Calculated properties

Q: What does HSE06+SOC give for holes in NaClO3 (P213) (remark: The holes are so heavy that they may hop rather than move in bands, which the calculation assumes)?
A: The Seebeck coefficient at 300 K (doping 1e+18 per cm³) is 813 μV/K, the Seebeck coefficient at 300 K (doping 1e+19 per cm³) is 615 μV/K, the Seebeck coefficient at 300 K (doping 1e+20 per cm³) is 416 μV/K and the Seebeck coefficient at 300 K (doping 1e+21 per cm³) is 215 μV/K.

Q: What does r2SCAN+SOC give for p-type conduction in Li2CdSiS4 (Pmn21)?
A: The Seebeck coefficient at 300 K (doping 1e+18 per cm³) is 631 μV/K, the Seebeck coefficient at 300 K (doping 1e+19 per cm³) is 433 μV/K, the Seebeck coefficient at 300 K (doping 1e+20 per cm³) is 238 μV/K and the Seebeck coefficient at 300 K (doping 1e+21 per cm³) is 64 μV/K.

Task: estimate the r2SCAN+SOC result for free carriers (electrons) in SrLaAuS3 (Cmcm).
Answer: Seebeck coefficient at 300 K (doping 1e+18 per cm³) -345 μV/K, Seebeck coefficient at 300 K (doping 1e+19 per cm³) -164 μV/K, Seebeck coefficient at 300 K (doping 1e+20 per cm³) -75 μV/K and Seebeck coefficient at 300 K (doping 1e+21 per cm³) -43 μV/K

Q: What does r2SCAN+SOC give for free carriers (electrons) in stannite CZGSe (remark: The undoped crystal's own electrons and holes change the coefficient by 10 μV/K or more up to 10¹⁸ per cm³ at 300 K, up to 10¹⁹ at 600 K and up to 10²⁰ at 900 K, and the second set's often at heavier doping and lower temperature too. Those values hang on the gap, and on giving electrons and holes the same relaxation time. r2SCAN usually makes a gap too narrow. HSE06 gives these bands a gap of 0.73 eV)?
A: The Seebeck coefficient at 300 K (doping 1e+18 per cm³) is -118 μV/K, the Seebeck coefficient at 300 K (doping 1e+19 per cm³) is -90 μV/K and the Seebeck coefficient at 300 K (doping 1e+20 per cm³) is -63 μV/K.

Task: estimate the HSE06+SOC result for p-type conduction in Sr6N2Te3 (I4/mmm).
Answer: Seebeck coefficient at 300 K (doping 1e+18 per cm³) 575 μV/K, Seebeck coefficient at 300 K (doping 1e+19 per cm³) 380 μV/K, Seebeck coefficient at 300 K (doping 1e+20 per cm³) 206 μV/K and Seebeck coefficient at 300 K (doping 1e+21 per cm³) 73 μV/K

Q: What does HSE06+SOC give for electrons in orthorhombic LaScO3 (Pnma)?
A: The Seebeck coefficient at 300 K (doping 1e+18 per cm³) is -539 μV/K, the Seebeck coefficient at 300 K (doping 1e+19 per cm³) is -343 μV/K, the Seebeck coefficient at 300 K (doping 1e+20 per cm³) is -164 μV/K and the Seebeck coefficient at 300 K (doping 1e+21 per cm³) is -63 μV/K.

Task: estimate the r2SCAN+SOC result for free carriers (electrons) in Cu4SnP10 (R3m) (remark: The undoped crystal's own electrons and holes change the coefficient by 10 μV/K or more up to 10¹⁹ per cm³ at 900 K, and the second set's often at heavier doping and lower temperature too. Those values hang on the gap, and on giving electrons and holes the same relaxation time. r2SCAN usually makes a gap too narrow. HSE06 gives these bands a gap of 1.04 eV).
Answer: Seebeck coefficient at 300 K (doping 1e+18 per cm³) -319 μV/K, Seebeck coefficient at 300 K (doping 1e+19 per cm³) -164 μV/K, Seebeck coefficient at 300 K (doping 1e+20 per cm³) -88 μV/K and Seebeck coefficient at 300 K (doping 1e+21 per cm³) -37 μV/K

Task: estimate the r2SCAN+SOC result for free carriers (electrons) in Y2SiO4Se (Pbcm).
Answer: Seebeck coefficient at 300 K (doping 1e+18 per cm³) -606 μV/K, Seebeck coefficient at 300 K (doping 1e+19 per cm³) -408 μV/K, Seebeck coefficient at 300 K (doping 1e+20 per cm³) -218 μV/K and Seebeck coefficient at 300 K (doping 1e+21 per cm³) -79 μV/K

Q: What does HSE give for p-type conduction in huntite-type thulium aluminum borate (remark: The holes are so heavy that they may hop rather than move in bands, which the calculation assumes)?
A: The Seebeck coefficient at 300 K (doping 1e+18 per cm³) is 829 μV/K, the Seebeck coefficient at 300 K (doping 1e+19 per cm³) is 631 μV/K, the Seebeck coefficient at 300 K (doping 1e+20 per cm³) is 433 μV/K and the Seebeck coefficient at 300 K (doping 1e+21 per cm³) is 234 μV/K.

Q: What does HSE06+SOC give for p-type conduction in Cu2InAlSe4 (I-4)?
A: The Seebeck coefficient at 300 K (doping 1e+18 per cm³) is 538 μV/K, the Seebeck coefficient at 300 K (doping 1e+19 per cm³) is 343 μV/K, the Seebeck coefficient at 300 K (doping 1e+20 per cm³) is 168 μV/K and the Seebeck coefficient at 300 K (doping 1e+21 per cm³) is 69 μV/K.

Q: What does HSE06+SOC give for p-type conduction in rubidium aluminium sulfate (P-3m1)?
A: The Seebeck coefficient at 300 K (doping 1e+18 per cm³) is 795 μV/K, the Seebeck coefficient at 300 K (doping 1e+19 per cm³) is 597 μV/K, the Seebeck coefficient at 300 K (doping 1e+20 per cm³) is 398 μV/K and the Seebeck coefficient at 300 K (doping 1e+21 per cm³) is 201 μV/K.

Task: estimate the HSE06+SOC result for p-type conduction in K4CdAs2 (R-3m).
Answer: Seebeck coefficient at 300 K (doping 1e+18 per cm³) 738 μV/K, Seebeck coefficient at 300 K (doping 1e+19 per cm³) 540 μV/K, Seebeck coefficient at 300 K (doping 1e+20 per cm³) 343 μV/K and Seebeck coefficient at 300 K (doping 1e+21 per cm³) 150 μV/K

Task: estimate the r2SCAN+SOC result for electrons in AgZn3InS5 (P1).
Answer: Seebeck coefficient at 300 K (doping 1e+18 per cm³) -282 μV/K, Seebeck coefficient at 300 K (doping 1e+19 per cm³) -113 μV/K and Seebeck coefficient at 300 K (doping 1e+20 per cm³) -30 μV/K

Task: estimate the HSE06+SOC result for electrons in TaO(AsO4) (P4/n).
Answer: Seebeck coefficient at 300 K (doping 1e+18 per cm³) -488 μV/K, Seebeck coefficient at 300 K (doping 1e+19 per cm³) -293 μV/K, Seebeck coefficient at 300 K (doping 1e+20 per cm³) -123 μV/K and Seebeck coefficient at 300 K (doping 1e+21 per cm³) -55 μV/K

Q: What does HSE06+SOC give for free carriers (electrons) in anti-CdI2-type tantalum hemicarbide?
A: The Seebeck coefficient at 300 K (doping 1e+18 per cm³) is -33 μV/K, the Seebeck coefficient at 300 K (doping 1e+19 per cm³) is -33 μV/K, the Seebeck coefficient at 300 K (doping 1e+20 per cm³) is -32 μV/K and the Seebeck coefficient at 300 K (doping 1e+21 per cm³) is -27 μV/K.

Task: estimate the r2SCAN+SOC result for p-type conduction in ZrGeF6 (P2/c).
Answer: Seebeck coefficient at 300 K (doping 1e+18 per cm³) 643 μV/K, Seebeck coefficient at 300 K (doping 1e+19 per cm³) 446 μV/K, Seebeck coefficient at 300 K (doping 1e+20 per cm³) 259 μV/K and Seebeck coefficient at 300 K (doping 1e+21 per cm³) 114 μV/K

Task: estimate the r2SCAN+SOC result for free carriers (electrons) in Tl2SiSe3 (P-1).
Answer: Seebeck coefficient at 300 K (doping 1e+18 per cm³) -557 μV/K, Seebeck coefficient at 300 K (doping 1e+19 per cm³) -362 μV/K, Seebeck coefficient at 300 K (doping 1e+20 per cm³) -190 μV/K and Seebeck coefficient at 300 K (doping 1e+21 per cm³) -62 μV/K

Q: What does r2SCAN+SOC give for free carriers (electrons) in ordered W0.5Mo0.5S2 (Amm2) (remark: The undoped crystal's own electrons and holes change the coefficient by 10 μV/K or more up to 10¹⁸ per cm³ at 900 K, and the second set's often at heavier doping and lower temperature too. Those values hang on the gap, and on giving electrons and holes the same relaxation time. r2SCAN usually makes a gap too narrow. HSE06 gives these bands a gap of 1.49 eV)?
A: The Seebeck coefficient at 300 K (doping 1e+18 per cm³) is -571 μV/K, the Seebeck coefficient at 300 K (doping 1e+19 per cm³) is -376 μV/K, the Seebeck coefficient at 300 K (doping 1e+20 per cm³) is -202 μV/K and the Seebeck coefficient at 300 K (doping 1e+21 per cm³) is -78 μV/K.

Task: estimate the r2SCAN+SOC result for electrons in ScAgGe (P-62m) (remark: The undoped crystal's own electrons and holes change the coefficient by 10 μV/K or more up to 10²¹ per cm³ at 300 K, up to 10²¹ at 600 K and up to 10²¹ at 900 K, and the second set's often at heavier doping and lower temperature too. Those values, of which some even have their sign reversed, hang on the overlap, and on giving electrons and holes the same relaxation time. r2SCAN can close a real gap. HSE06 gives these bands no gap).
Answer: Seebeck coefficient at 300 K (doping 1e+18 per cm³) -16 μV/K, Seebeck coefficient at 300 K (doping 1e+19 per cm³) -16 μV/K, Seebeck coefficient at 300 K (doping 1e+20 per cm³) -18 μV/K and Seebeck coefficient at 300 K (doping 1e+21 per cm³) -11 μV/K

Task: estimate the r2SCAN+SOC result for free carriers (electrons) in uranyl metaborate (C2/c) (remark: The electrons are so heavy that they may hop rather than move in bands, which the calculation assumes).
Answer: Seebeck coefficient at 300 K (doping 1e+18 per cm³) -880 μV/K, Seebeck coefficient at 300 K (doping 1e+19 per cm³) -682 μV/K, Seebeck coefficient at 300 K (doping 1e+20 per cm³) -484 μV/K and Seebeck coefficient at 300 K (doping 1e+21 per cm³) -285 μV/K

Q: What does r2SCAN+SOC give for p-type conduction in Sc2WO6 (P42/mnm)?
A: The Seebeck coefficient at 300 K (doping 1e+18 per cm³) is 590 μV/K, the Seebeck coefficient at 300 K (doping 1e+19 per cm³) is 393 μV/K, the Seebeck coefficient at 300 K (doping 1e+20 per cm³) is 203 μV/K and the Seebeck coefficient at 300 K (doping 1e+21 per cm³) is 59 μV/K.

Q: What does r2SCAN+SOC give for p-type conduction in Hg2CdTe3 (Cc) (remark: The undoped crystal's own electrons and holes change the coefficient by 10 μV/K or more up to 10¹⁹ per cm³ at 300 K, up to 10¹⁹ at 600 K and up to 10²⁰ at 900 K, and the second set's often at heavier doping and lower temperature too. Those values, of which some even have their sign reversed, hang on the gap, and on giving electrons and holes the same relaxation time. r2SCAN can close a real gap. HSE06 gives these bands a gap of 0.18 eV)?
A: The Seebeck coefficient at 300 K (doping 1e+18 per cm³) is -24 μV/K, the Seebeck coefficient at 300 K (doping 1e+19 per cm³) is 182 μV/K, the Seebeck coefficient at 300 K (doping 1e+20 per cm³) is 91 μV/K and the Seebeck coefficient at 300 K (doping 1e+21 per cm³) is 28 μV/K.

Task: estimate the r2SCAN+SOC result for holes in Ba2La2O5 (Pnma).
Answer: Seebeck coefficient at 300 K (doping 1e+18 per cm³) 656 μV/K, Seebeck coefficient at 300 K (doping 1e+19 per cm³) 459 μV/K, Seebeck coefficient at 300 K (doping 1e+20 per cm³) 275 μV/K and Seebeck coefficient at 300 K (doping 1e+21 per cm³) 126 μV/K

Task: estimate the r2SCAN+SOC result for electrons in CuScSb2S5 (Cmc21) (remark: The undoped crystal's own electrons and holes change the coefficient by 10 μV/K or more up to 10¹⁸ per cm³ at 900 K, and the second set's often at heavier doping and lower temperature too. Those values hang on the gap, and on giving electrons and holes the same relaxation time. r2SCAN usually makes a gap too narrow. HSE06 gives these bands a gap of 1.53 eV).
Answer: Seebeck coefficient at 300 K (doping 1e+18 per cm³) -397 μV/K, Seebeck coefficient at 300 K (doping 1e+19 per cm³) -207 μV/K, Seebeck coefficient at 300 K (doping 1e+20 per cm³) -72 μV/K and Seebeck coefficient at 300 K (doping 1e+21 per cm³) -37 μV/K